Computed values

Q: What does r²SCAN give for the (10-11) surface of CaIr2O6 (P-31m) (ending in O over O and Ir)?
A: The moment within spheres of topmost atoms (Ir) is 0.49 μB.

Q: What does r²SCAN give for a BaIr2O6(10-10) slab (No. 162) (terminated by a half layer of BaO2, with Ir beneath)?
A: The moment within spheres of topmost atoms (Ir) is 0.47 μB.

Task: estimate the r²SCAN result for the (101) surface of HfFeSi (Pnma) (ending in HfSi over Hf).
Answer: moment within spheres of topmost atoms (Fe) 2.61 μB

Q: What does r²SCAN+rVV10 give for a BaBiFMn(103) slab (No. 129) (Ba-terminated, with MnBiF beneath)?
A: The moment within spheres of topmost atoms (Mn) is 4.30 μB.

Task: estimate the r²SCAN result for a Heusler GeMnRh2(111) slab (terminated by a half layer of Mn, with Rh beneath).
Answer: moment within spheres of topmost atoms (Mn) 4.19 μB and moment within spheres of topmost atoms (Rh) 0.15 μB

Task: estimate the r²SCAN+U result for the (001) surface of orthorhombic YFeO3 (Pnma) (ending in 2 O over O).
Answer: moment within spheres of topmost atoms (Fe) 3.79 μB

Task: estimate the r²SCAN result for a NiPt3(100) slab (No. 123) (terminated by a half layer of NiPt, with 2 Pt beneath).
Answer: moment within spheres of topmost atoms (Ni) 1.16 μB and moment within spheres of topmost atoms (Pt) 0.11 μB

Q: What does r²SCAN give for a Co5NiS8(100) slab (No. 216) (terminated by a half layer of Ni, with 2 S beneath)?
A: The moment within spheres of topmost atoms (Ni) is 0.51 μB and the moment within spheres of topmost atoms (Co) is 0.03 μB.

Task: estimate the r²SCAN+U result for a wolframite-type nickel molybdate(111) slab (No. 13) (O-terminated, with O and O beneath).
Answer: moment within spheres of topmost atoms (Ni) 1.64 μB

Q: What does r²SCAN give for a BCo2Ta(010) slab (No. 14) (terminated by 2 Co, with TaB beneath)?
A: The moment within spheres of topmost atoms (Co) is 1.43 μB.

Q: What does r²SCAN+rVV10 give for a CeGeKSe4(10-1) slab (No. 4) (Ce-terminated, with Se beneath)?
A: The moment within spheres of topmost atoms (Ce) is 1.02 μB.

Q: What does r²SCAN give for a Fe7Sn8(100) slab (No. 10) (terminated by a half layer of Fe, with Sn beneath)?
A: The moment within spheres of topmost atoms (Fe) is 2.92 μB.